{"formula": "GaYO3", "sg": "R-3", "case": "ordered R-3 structure with 71% unlike-atom pairs", "xc": "MACE-MPA-0 (machine-learned potential)", "energy relative to the R32 order with 71% unlike pairs [meV/atom]": -36.06}